PET-OMat-S+D3(BJ) (machine-learned potential) predicts that Ge5 N8 Si1 (R-3m, rhombohedral) (-1.5% biaxial strain in the (0001) plane) has an elastic strain energy of 8.961 meV atom⁻¹ and an avg. in-plane stress (+ = tension) of -10.37 GPa.
PET-OMat-S (machine-learned potential) gives Mo1 N2 Ti1 (P3m1, trigonal) (-1.2% biaxial strain in the (0001) plane) an elastic strain energy of 4.252 meV atom⁻¹ and an avg. in-plane stress (+ = tension) of -5.996 GPa.
MACE-MPA-0 (machine-learned potential) predicts that O9 Ru2 Sn1 Sr3 (P4/mmm, tetragonal) (+1% biaxial strain in the (110) plane) has an elastic strain energy of 2.069 meV atom⁻¹ and an avg. in-plane stress (+ = tension) of 2.509 GPa.
PET-OMat-S (machine-learned potential) predicts that α-quartz GeO2 (P3221) (-1% biaxial strain in the (10-10) plane) has an elastic strain energy of 0.731 meV atom⁻¹ and an avg. in-plane stress (+ = tension) of -0.838 GPa.
GGA-PBE predicts that GeSiO4 (Cmmm) (+0.8% biaxial strain in the (001) plane) has an elastic strain energy of 1.221 meV atom⁻¹ and an avg. in-plane stress (+ = tension) of 2.967 GPa.
GGA-PBE gives Lu1 O7 Si2 Y1 (C2, monoclinic) (+0.8% biaxial strain in the (001) plane) an elastic strain energy of 0.957 meV atom⁻¹ and an avg. in-plane stress (+ = tension) of 1.624 GPa.
GGA-PBEsol gives CdAs2O6 (P-31m) (+3% biaxial strain in the (0001) plane, other dimensions held) an elastic strain energy of 26.43 meV atom⁻¹ and an avg. in-plane stress (+ = tension) of 12.23 GPa.
GGA-PBEsol predicts that beta-Sn3N4 (P63/m) (+2% uniaxial strain along [0001], other dimensions held) has an elastic strain energy of 4.891 meV atom⁻¹ and a σ (uniaxial, tension positive) of 4.837 GPa.
PET-OMAD-S (machine-learned potential) gives Ba2 O9 Sr1 Ti3 (Amm2, orthorhombic) (+1.6% biaxial strain in the (001) plane, other dimensions held) an elastic strain energy of 7.004 meV atom⁻¹ and an avg. in-plane stress (+ = tension) of 5.391 GPa.
r²SCAN+D3(BJ)-ATM gives Hf1 O4 Ti1 (C2/m, monoclinic) (+3% biaxial strain in the (010) plane) an elastic strain energy of 23.32 meV atom⁻¹ and an avg. in-plane stress (+ = tension) of 9.082 GPa.
PET-MAD-S 1.6 (machine-learned potential) predicts that Ge2 Nb1 Si2 Ti1 (F222, orthorhombic) (-1% uniaxial strain along [010]) has an elastic strain energy of 1.041 meV atom⁻¹ and a σ (uniaxial, tension positive) of -2.260 GPa.
MACE-MPA-0 (machine-learned potential) predicts that Al1 Ga3 In2 N6 (Cm, monoclinic) (+1.5% biaxial strain in the (100) plane) has an elastic strain energy of 5.570 meV atom⁻¹ and an avg. in-plane stress (+ = tension) of 4.436 GPa.
PET-MAD-S 1.6 (machine-learned potential) gives ZrHfO4 (I-4m2) (+3% biaxial strain in the (001) plane) an elastic strain energy of 21.09 meV atom⁻¹ and an avg. in-plane stress (+ = tension) of 7.794 GPa.
bond-order (force field) predicts that Cd3 Se2 Te1 (P3m1, trigonal) (+1.2% shear strain between [1-100] and [11-20]) has an elastic strain energy of 0.247 meV atom⁻¹ and a τ_shear of 0.217 GPa.
PET-MAD-S 1.6 (machine-learned potential) gives chalcopyrite MgSiN2 (I-42d, tetragonal) (-0.75% uniaxial strain along [110]) an elastic strain energy of 0.360 meV atom⁻¹ and a σ (uniaxial, tension positive) of -1.485 GPa.
rigid-ion Morse (force field) gives cubic BaZrO3 (Pm-3m, cubic) (+1.2% biaxial strain in the (110) plane) an elastic strain energy of 4.393 meV atom⁻¹ and an avg. in-plane stress (+ = tension) of 3.889 GPa.
GGA-PBE predicts that Ge9 Si1 (R3m, rhombohedral) (+3% biaxial strain in the (10-10) plane) has an elastic strain energy of 16.49 meV atom⁻¹ and an avg. in-plane stress (+ = tension) of 3.696 GPa.
PET-OMat-S (machine-learned potential) gives Al1 O4 Sc1 Zn1 (R3m, rhombohedral) (-3.6% biaxial strain in the (0001) plane) an elastic strain energy of 29.07 meV atom⁻¹ and an avg. in-plane stress (+ = tension) of -12.38 GPa.
GFN1-xTB (tight binding) gives monoclinic Ga2O3 (+3% biaxial strain in the (001) plane, other dimensions held) an elastic strain energy of 16.98 meV atom⁻¹ and an avg. in-plane stress (+ = tension) of 7.606 GPa.
MACE-MPA-0 (machine-learned potential) predicts that Nb1 O4 Ti1 (I-4m2, tetragonal) (+1.5% uniaxial strain along [100], other dimensions held) has an elastic strain energy of 1.958 meV atom⁻¹ and a σ (uniaxial, tension positive) of 3.269 GPa.
GGA-PBEsol predicts that Ba2 Cl1 F2 I1 (P4mm, tetragonal) (-0.5% uniaxial strain along [110]) has an elastic strain energy of 0.102 meV atom⁻¹ and a σ (uniaxial, tension positive) of -0.230 GPa.
rigid-ion Morse (force field) predicts that Ba3 O9 Ti2 Zr1 (P4mm, tetragonal) (+1% uniaxial strain along [100]) (remark: doubtful) has an elastic strain energy of 0.912 meV atom⁻¹ and a σ (uniaxial, tension positive) of 2.121 GPa.
PET-OMAD-S (machine-learned potential) predicts that B19 WIr (Pmma) (+1.12% shear strain between [001] and [010]) has an elastic strain energy of 0.833 meV atom⁻¹ and a τ_shear of 1.559 GPa.
MACE-MPA-0 (machine-learned potential) gives Co1 F6 K3 (Fm-3m, cubic) (+3% biaxial strain in the (001) plane) an elastic strain energy of 5.471 meV atom⁻¹ and an avg. in-plane stress (+ = tension) of 1.409 GPa.